Simulation summary

Al4In8P6Sb5As (space group Cm, monoclinic) | HSE06 hybrid DFT (remark: doubtful: it includes the strain energy of another functional's geometry) | enthalpy of mixing ΔH_mix from the P3m1 end members In4Al2P3As3 and In4Al2P3Sb3: 6.028 meV/atom